An O atom (bonded to 2 In, 1 Ga and 1 Zn; 3.40 Å from the defect) at an O vacancy (charge 0; the missing O was bonded to 3 In and 1 Zn; nearest metals In at 1.7 Å, Zn at 1.9 Å, In at 2.5 Å, In at 2.6 Å and In at 3.2 Å) in amorphous indium gallium zinc oxide with an atomic ratio of In:Ga:Zn = 2:1:3 was studied in HSE06 on r²SCAN geometries (remark: such values missed their lab check; a learned potential made the glass; includes a lasting rearrangement of the glass), where its C_Q(¹⁷O) equals -2.65 MHz.

An O atom (bonded to 3 In and 1 Ga; 1.53 Å from the defect) at an O vacancy (charge +2; the missing O was bonded to 2 In, 1 Ga and 1 Zn; nearest metals Ga at 2.0 Å, In at 2.1 Å, Zn at 2.2 Å, In at 2.2 Å and In at 3.4 Å) in amorphous indium gallium zinc oxide with an atomic ratio of In:Ga:Zn = 3:2:1 was studied in DFT (r2SCAN) (remark: such values missed their lab check; a learned potential made the glass), where its C_Q(¹⁷O) equals -4.79 MHz and its EFG tensor asymmetry equals 0.68.

Within HSE06 on r²SCAN geometries, an O atom (bonded to 3 Ga; 2.88 Å from the defect) at an O vacancy (charge 0; the missing O was bonded to 2 Ga and 1 Zn; nearest metals Ga at 1.4 Å, Ga at 1.6 Å, Zn at 2.4 Å, Ga at 3.1 Å and Ga at 3.3 Å) in amorphous gallium zinc oxide with an atomic Ga:Zn ratio of 2:1 (remark: such values missed their lab check; a learned potential made the glass) is found to have a C_Q(¹⁷O) of 6.30 MHz.

An O atom (bonded to 1 In and 2 Ga; 3.85 Å from the defect) at interstitial H (charge -1; as a hydroxyl; nearest metals Zn at 2.3 Å, Ga at 2.3 Å, In at 2.5 Å, Ga at 2.8 Å and Ga at 3.0 Å) in amorphous indium gallium zinc oxide with an atomic ratio of In:Ga:Zn = 1:4:1 was studied in HSE06 on r²SCAN geometries (remark: such values missed their lab check; a learned potential made the glass; metals trap two of the electrons, and in HSE06 such forms are almost never as stable as charge +1), where its C_Q(¹⁷O) equals 5.97 MHz.